DFT results

* Cu2SnCl6 (R3), sheet, 1 layer: rVV10 hole mass (harmonic mean over directions) 1.647 m_e
* Bi2Sb2STe5 (Cm): SCAN (remark: doubtful: the gap is so narrow that the bands may be inverted) hole mass (harmonic mean over directions) 0.147 m_e
* Na3Ba3As2Bi (P-62m): r2SCAN hole mass (harmonic mean over directions) 0.312 m_e
* NaAlPo2 (I4/mcm): mBEEF (remark: doubtful) hole mass (harmonic mean over directions) 0.408 m_e
* ZnMgCd6S8 (Pm): PBEsol hole mass (harmonic mean over directions) 0.345 m_e, energy of mixing from Cd3ZnS4 and Cd3MgS4 in the R3m structure -0.251 meV/atom
* Zn2HgSSe2 (I-4m2): r2SCAN hole mass (harmonic mean over directions) 0.217 m_e
* GaIn7Se5S3 (Pm), 2D slab, 1-layer slab: r²SCAN+rVV10 hole mass (harmonic mean over directions) 4.152 m_e
* Nb2Na2Se3Te (Cm): r2SCAN (remark: doubtful) hole mass (harmonic mean over directions) 0.737 m_e
* BiScSr2O6 (R-3): r2SCAN (remark: doubtful) hole mass (harmonic mean over directions) 2.938 m_e
* Sn2CaS3 (I4/mmm): r2SCAN hole mass (harmonic mean over directions) 0.087 m_e
* CrInCs2I2Cl4 (I4/mmm): PBEsol hole mass (harmonic mean over directions) 0.242 m_e, highest zone-centre vibration of the computed cell 279.9 cm⁻¹, largest spin moment on one atom 2.822 μB
* AlCsTe2 (I4/mcm): PBEsol hole mass (harmonic mean over directions) 0.509 m_e
* ScAsO3 (R3m): PBEsol hole mass (harmonic mean over directions) 1.806 m_e, shear modulus (Hill average) 30.89 GPa, Young's modulus (Hill average) 83.16 GPa, elastic constant C11 181.1 GPa, elastic constant C12 105.2 GPa, elastic constant C13 54.78 GPa
* YNa2KBr3Cl3 (P1): r2SCAN (remark: doubtful) hole mass (harmonic mean over directions) 5.165 m_e
* SnCdAt4 (P2_1/m): rVV10 hole mass (harmonic mean over directions) 0.669 m_e, shear modulus (Hill average) 7.43 GPa, Young's modulus (Hill average) 19.70 GPa, highest zone-centre vibration of the computed cell 130.1 cm⁻¹, energy of mixing from CdAt2 and SnAt2 in the R-3m structure 7.613 meV/atom, Poisson's ratio (Hill average) 0.325
* ordered Al0.5Ga0.5Se (Cm): HSE06+D3(BJ) hole mass (harmonic mean over directions) 0.348 m_e, shear modulus (Hill average) 22.17 GPa, Young's modulus (Hill average) 55.29 GPa, highest zone-centre vibration of the computed cell 414.5 cm⁻¹, energy of mixing from GaSe and AlSe in the R-3m structure -15.89 meV/atom, Poisson's ratio (Hill average) 0.247
* Zn3Mg2S4O (C2): r²SCAN+D3(BJ)-ATM hole mass (harmonic mean over directions) 0.611 m_e, energy of mixing from Mg2Zn3O5 and Mg2Zn3S5 in the C2 structure 20.46 meV/atom
* Cd2GeSe4 (I-42m): r²SCAN+rVV10 hole mass (harmonic mean over directions) 0.754 m_e
* TiSnSi2O8 (Pmmm): r2SCAN hole mass (harmonic mean over directions) 1.787 m_e
* Na3AuCo4O8 (Imm2): PBEsol (remark: doubtful) hole mass (harmonic mean over directions) 4.243 m_e
* Zn2CdTe3 (Imm2): r²SCAN+D4 hole mass (harmonic mean over directions) 0.254 m_e
* IrLi4O4 (I4/m): r2SCAN (remark: not the ground state; doubtful) hole mass (harmonic mean over directions) 0.895 m_e
* HgPF6Br (P1): rVV10 (remark: doubtful) hole mass (harmonic mean over directions) 6.466 m_e
* Bi6Se2S4Te3 (Cm): r²SCAN+D3(BJ) hole mass (harmonic mean over directions) 0.787 m_e, energy of mixing from Bi2Se2Te and Bi2S2Te in the R-3m structure 0.588 meV/atom